Computed values

ωB97M-V//ωB97X-D3(BJ) gives the gas-phase dissociative electron attachment e⁻ + (SiMe2OMe)2O → CH3OSi(CH3)2OSi(CH3)2OCH2⁻ (rearranged) + H (parent molecule: 1,3-dimethoxytetramethyldisiloxane) (remark: not checked against measurements) a minimum energy thermochemically required for the reaction at 0 K of 2.54 eV.